TiCsBr₃ (010) [C2/m, #12], terminated by a half-occupied layer of Br, with CsTiBr beneath
functional: r2SCAN+U+rVV10
occupied surface-state energy relative to the VBM: 0.46 eV
direction-averaged surface stress (tensile positive): -0.1 N/m